Computed values

optB88-vdW//rev-vdW-DF2 gives the elementary step SiH(CH3)2* + * → Si(CH3)2* + H* on Ir(111) (remark: the same calculation in rev-vdW-DF2 missed its lab check; no saddle was found on the path) an activation energy along the proposed path, from the adsorbed reactant of 0.00 eV.

optB88-vdW//rev-vdW-DF2 predicts that *RuO4 → *RuO3 + *O on Ru(0001) predosed with hydrogen to 7.9 atoms nm⁻² (surface cell area 1.02 nm²) (remark: the same calculation in rev-vdW-DF2 missed its lab check on clean surfaces' barriers; an adsorbed state may be short-lived; it may split as it lands; no saddle, as the path falls straight to the products; the top lies below the separated reactants or products) has an activation energy along the proposed path, from the adsorbed reactant of -0.12 eV.

RPBE//rev-vdW-DF2 gives the reaction HCl* → Cl* + H* on Mo(110) (remark: probably too high; no saddle, as the path falls straight to the products) an activation energy along the proposed path, from the adsorbed reactant of 0.06 eV and a highest energy on the proposed pathway, relative to the vapour-phase reactant of 0.11 eV.

rev-vdW-DF2 predicts that the reaction Al(CH3CH(CH2)CH3)2(Cp)* → Al(CH3CH(CH2)CH3)2* + (Cp)* on Al/Ni-terminated NiAl(110) (remark: this method missed its lab check; no saddle, as the path falls straight to the products; the top lies below the separated reactants or products) has an activation energy along the proposed path, from the adsorbed reactant of -0.07 eV and a highest energy on the proposed pathway, relative to the vapour-phase reactant of -1.21 eV.

RPBE//rev-vdW-DF2 gives MoOBr3* → MoOBr2* + Br* on the Si-terminated (10-11) surface of hexagonal MoSi2 (remark: the surface itself rearranges; no saddle, as the path falls straight to the products; the top lies below the separated reactants or products) an activation energy along the proposed path, from the adsorbed reactant of -0.12 eV.